First-principles data

Q: What does r2SCAN give for a (1 1 0) slab of B2 ThSe (10.2 Å film)?
A: The density of states within about 0.2 eV of the Fermi level is 1.113 states/eV per atom.

Task: estimate the AM05 result for Mg5Bi (P-62m) (remark: doubtful).
Answer: density of states within about 0.2 eV of the Fermi level 0.511 states/eV per atom